First-principles data

SrYAuSe3, (010) film, about 8 Å thick (on the ordered crystal's own axes)
functional: GAM
ionization energy: 5.43 eV